compound, system, theory, remark, "Al 2p3/2 core-level binding energy (CLBE, from the surface's pre-adsorption vacuum level, aligned to one measured peak) [eV]"
bare α-Al2O3(0001), "surface Al atom (bonded to 3 O, and to O of the adsorbate; 0.5 Å above the adsorbate-free surface's top heavy atom) beside intact adsorbed CF3COOH, coverage 0.73 per nm²", PBEsol ΔSCF on r2SCAN+rVV10 geometries, "its lab check passed, but had no case like this; its calibration, in a metal, may not carry over; at best metastable, as a reacted form is lower; a bond of the surface opens", 78.55